1. hydroxylated β-Ga2O3(010), with 5.8 terminal OH and 5.8 bridging OH per nm², Ga atom (in C2H6GaO3; bonded to O and C, and to 2 O of the surface) of the adsorbed product of the step O-GaMe2* + O3 → O-GaMe(OOOMe)* (earlier: GaMe3 binds at O-H and loses Me as CH4), coverage 0.73 per nm²: r2SCAN ΔSCF on r2SCAN+rVV10 geometries (remark: its lab check passed, but had no case like this; the product may have lower forms) Ga 2p3/2 BE shift from the substrate signal 0.48 eV, Ga 2p3/2 CLS in the initial-state approximation, relative to the substrate peak 0.49 eV, ΔBE_final(Ga 2p3/2) vs. substrate peak -0.01 eV
2. pristine GaAs(110), surface Ga atom (bonded to 3 As, and to O of the adsorbate; 0.5 Å below the adsorbate-free surface's top heavy atom; one of 2 alike) beside intact adsorbed O2, adsorption density 0.74 nm⁻²: PBEsol ΔSCF on r2SCAN+rVV10 geometries (remark: its lab check passed, but had no case like this; a bond of the surface opens) Ga 2p3/2 BE shift from the substrate signal 0.25 eV
3. bare Ta(110) surface, Ga atom (in CH3Ga; bonded to C, and to 3 Ta of the surface) of reacted GaMe3 (split into CH3Ga (on Ta) and 2 × CH3 (on Ta)), adsorption density 0.81 nm⁻²: r2SCAN ΔSCF on r2SCAN+rVV10 geometries (remark: not checked against measurements; other products may be lower) work-function-corrected Ga 2p3/2 core-level shift relative to Ga bonded to 3 C in gaseous GaMe3 (adsorbate-free surface Φ added) -2.30 eV, initial-state part of the Ga 2p3/2 shift (relative to Ga bonded to 3 C in gaseous GaMe3, after adding the adsorbate-free surface's work function) 1.34 eV, final-state (screening) part of the Ga 2p3/2 shift (relative to Ga bonded to 3 C in gaseous GaMe3, after adding the adsorbate-free surface's work function) -3.64 eV
4. pristine GaN(10-10), surface Ga atom (bonded to 3 N, and to O of the adsorbate; level with the adsorbate-free surface's top heavy atom) beside intact adsorbed W(CO)6, adsorption density 1.01 nm⁻²: r2SCAN ΔSCF on r2SCAN+rVV10 geometries (remark: its lab check passed, but had no case like this; at best metastable, as a reacted form is lower) Ga 2p3/2 BE shift from the substrate signal 0.43 eV, Ga 2p3/2 CLS in the initial-state approximation, relative to the substrate peak 0.25 eV, ΔBE_final(Ga 2p3/2) vs. substrate peak 0.18 eV
5. α-cristobalite SiO2(101) with 4.9 single silanols per nm², Ga atom (in C2H7GaN; bonded to N and C, and to 2 O of the surface) of the adsorbed product of the step O-GaEt2* + NH3 → O-GaEt(NH2)* + C2H6 (earlier: GaEt3 binds at O-H and loses Et as C2H6), coverage 0.61 per nm²: HSE06 ΔSCF on r2SCAN+rVV10 geometries (remark: not checked against measurements; the product may have lower forms) ΔE_B(Ga 2p3/2) referenced to Ga bonded to 3 C in gas-phase Ga(C2H5)3 0.83 eV
6. amorphous InGaZnO4 with 6.9 OH per nm², surface Ga atom (bonded to 5 O; 4.8 Å below the adsorbate-free surface's top heavy atom) beside the adsorbed product of the step O-H* + O-Ta(NMe2)4* → (O)2Ta(NMe2)3* + HNMe2 (earlier: Ta(NMe2)5 binds at O-H and loses NMe2 as HNMe2), coverage 0.86 per nm²: r2SCAN ΔSCF on r2SCAN+rVV10 geometries (remark: its lab check passed, but had no case like this; one small patch, and a learned potential made the glass; the surface is metastable, as it has a lower form; the product may have lower forms) Ga 2p3/2 BE shift from the substrate signal 0.02 eV, Ga 2p3/2 CLS in the initial-state approximation, relative to the substrate peak 0.05 eV, ΔBE_final(Ga 2p3/2) vs. substrate peak -0.03 eV
7. hydroxylated rutile SnO₂(110) with surface densities of 4.7 terminal and 4.7 bridging OH per nm², Ga atom (in C2H5Ga; bonded to C, and to 4 O of the surface) of the adsorbed product of the step O-H* + O-GaEt2* → (O)2GaEt* + C2H6 (earlier: GaEt3 binds at O-H and loses Et as C2H6), adsorption density 0.78 nm⁻²: r2SCAN ΔSCF on r2SCAN+rVV10 geometries (remark: not checked against measurements; the product may have lower forms) ΔE_B(Ga 2p3/2) referenced to Ga bonded to 3 C in gas-phase Ga(C2H5)3 0.26 eV, initial-state part of the Ga 2p3/2 shift (relative to Ga bonded to 3 C in gaseous GaEt3) 0.96 eV, final-state (screening) part of the Ga 2p3/2 shift (relative to Ga bonded to 3 C in gaseous GaEt3) -0.70 eV